Simulation summary

Within HSE06+D3, C3H4I2O2 (P21/c) (at 1 GPa) is found to have a theoretical bandgap of 3.79 eV.